When Hf4Pd15Au (space group P4/mmm) is calculated with r2SCAN, the ρλ figure of merit along the worst transport axis is 62.3 ×10⁻¹⁶ Ω m².